Computed values

According to DFT (PBEsol), Y2Ge2O7 (C2/m) has an average distance d_avg from Ge to the 4 nearest atoms of 1.757 Å.
According to DFT (PBE), the Mo5W2 (001) surface (No. 12) (5.2 Å film) has a mean density of states in a window of roughly ±0.2 eV centred on EF of 1.144 states/eV per atom.
According to DFT (PBE), a (110) film of GaSb (about 9 Å thick, with P for the outermost Sb) has an avg. NN distance rNN of 2.488 Å, a thickness t measured between outermost atomic centres of 6.353 Å and a nearest-neighbor distance between a substituted site and the rest of the film of 2.383 Å.
At the RPBE level, the rock-salt InN (001) surface (7.1 Å film) shows an E_surf of 0.69 J/m².